Computed values

LT-TiPtGe, Ru_Ge, 1 of 8 replaced / HSE06 / calculated widest gap near the Fermi level: 0.725 eV / calculated gap between filled and empty levels: 0.725 eV
In2GaAlP4 in No. 38, Ga_i (q = 0), 32 atoms/cell / PBEsol / calculated widest gap near the Fermi level: 0.417 eV / calculated gap between filled and empty levels: 0.000 eV [experiment: undoped Al0.25Ga0.25In0.5P (alloy, F-43m): band gap 2.25 eV (disordered alloy, at direct-indirect crossover composition)]
ruthenium tetracarbonyl in No. 72, B_C (site 1 of 2), 1 of 16 replaced / HSE06 / calculated widest gap near the Fermi level: 2.832 eV / calculated gap between filled and empty levels: 0.000 eV
KPbIrH6 in No. 156, Sn_Ir, dopant: Sn, 25% / TASK / calculated widest gap near the Fermi level: 1.999 eV / calculated gap between filled and empty levels: 0.000 eV
InB3N4 in No. 156, V_N (q = 0) (site 1 of 4), 32 atoms/cell / HSE06 / calculated widest gap near the Fermi level: 1.625 eV / calculated gap between filled and empty levels: 0.000 eV
Y2SSeH2 in No. 164 / PBEsol / calculated widest gap near the Fermi level: 1.787 eV / calculated gap between filled and empty levels: 1.787 eV
HgZnSeTe in No. 6, V_Te (q = 0) (next to 2 Hg and 2 Zn), 24 atoms/cell / TPSSh / calculated widest gap near the Fermi level: 0.910 eV / calculated gap between filled and empty levels: 0.910 eV
V2Se3, v_Se (q = 0) (site 3 of 3) in a sheet, 30 atoms/cell / HSE06 / calculated widest gap near the Fermi level: 0.243 eV / calculated gap between filled and empty levels: 0.243 eV
LuSBr in No. 59, H_i (q = 0), 24 atoms/cell / HSEsol / calculated widest gap near the Fermi level: 1.417 eV / calculated gap between filled and empty levels: 1.350 eV / net spin moment of the cell: 1 μB / largest spin moment on one atom: 0.406 μB
Mg5Zn3O8 in No. 139, Cd_Mg (site 2 of 2), 1 of 10 replaced / HISS / calculated widest gap near the Fermi level: 4.252 eV / calculated gap between filled and empty levels: 4.252 eV
K3Ni2F7 in No. 139 / HSE06 (remark: not the ground state) / calculated widest gap near the Fermi level: 5.300 eV / calculated gap between filled and empty levels: 5.300 eV / largest spin moment on one atom: 1.807 μB
RaAg2SnS4 in I222, neutral Sn-on-S antisite, 32-atom cell / HSE06 / calculated widest gap near the Fermi level: 0.597 eV / calculated gap between filled and empty levels: 0.501 eV